Calculated properties

1. ZrHfN in Pmn2_1, C_N defect, 1 out of 8: r2SCAN unit cell dimension a 3.289 Å, unit-cell edge length b 5.388 Å, c-axis lattice parameter 5.372 Å, mean distance between the dopant and its 6 nearest neighbours 2.277 Å, change in average atomic volume 0.854 %
2. LaAuSb2 in P4/nmm, Y substituting for La, 25% Y: LDA unit cell dimension a 4.373 Å, c-axis lattice parameter 10.17 Å, mean distance between the dopant and its 12 nearest neighbours 3.253 Å, change in average atomic volume -1.982 %
3. TiW2HfSi4 in Pm, Ge_Si defect (site 1 of 8), 1 out of 16: r2SCAN unit cell dimension a 6.107 Å, unit-cell edge length b 4.025 Å, c-axis lattice parameter 9.800 Å, mean distance between the dopant and its 9 nearest neighbours 2.659 Å, change in average atomic volume 0.545 %
4. La2SnS5 in Pbam: PBE unit cell dimension a 7.944 Å, unit-cell edge length b 11.36 Å, c-axis lattice parameter 4.045 Å
5. Ag2GaAlO4 in P-3m1, Zn substituting for Al, 1 in 4: PBE unit cell dimension a 3.005 Å, c-axis lattice parameter 12.39 Å, mean distance between the dopant and its 6 nearest neighbours 2.083 Å, change in average atomic volume 1.505 %
6. AlGa2AsSb2 in Imm2: r2SCAN unit cell dimension a 4.239 Å, unit-cell edge length b 4.247 Å, c-axis lattice parameter 17.91 Å, ρ 4.994 g/cm3, mean nearest-neighbour (NN) spacing 2.572 Å, shortest interatomic distance 2.507 Å
7. InGaSe2, sheet: PBE unit cell dimension a 3.945 Å, z_max − z_min of the atomic positions 5.127 Å
8. hexagonal SnFe3, Zn_Sn defect, 25% Zn substitution: PBE unit cell dimension a 5.394 Å, c-axis lattice parameter 4.304 Å, mean distance between the dopant and its 12 nearest neighbours 2.692 Å, change in average atomic volume -3.905 %
9. ordered In0.5Ga0.5As in Cm: PBEsol unit cell dimension a 7.192 Å, unit-cell edge length b 4.152 Å, c-axis lattice parameter 7.219 Å, ρ 5.461 g/cm3, mean nearest-neighbour (NN) spacing 2.498 Å, average distance between In and its 4 nearest neighbours 2.599 Å
10. Bi2TeI in R-3m, Br_Te defect, 12.5% Br substitution: PBE+D3(BJ) unit cell dimension a 4.415 Å, c-axis lattice parameter 51.91 Å, mean distance between the dopant and its 3 nearest neighbours 3.029 Å, change in average atomic volume 0.332 %
11. PtCoSi2 in P2_1: PBEsol unit cell dimension a 4.547 Å, unit-cell edge length b 4.640 Å, c-axis lattice parameter 4.716 Å, ρ 10.36 g/cm3, mean nearest-neighbour (NN) spacing 2.352 Å, angle β between the conventional lattice vectors a and c 91.44 degrees
12. Sn2GaAgO6 in R3: PBE unit cell dimension a 5.485 Å, c-axis lattice parameter 14.23 Å